First-principles data

* bare TiN(100) versus amorphous Al2O3 with 7.2 OH per nm², initial uptake of bis(cyclopentadienyl)dihydridomolybdenum after the inhibitor aniline (100 Pa; a layer with a one-molecule gap in each cell wherever it stays), precursor at 10 Pa: transition-state theory on r²SCAN+rVV10 (no better than guessing on published processes) (remark: this method missed its lab check on sticking probabilities; first steps on ideal surfaces, not a film's selectivity; one patch of a glass that a learned potential made; the slab has a lower form; this approach missed its lab check on selectivity; uptake on TiN(100) is rough) base-10 logarithm of the TiN(100)-to-Al2O3 uptake rate ratio at 150 °C -30.9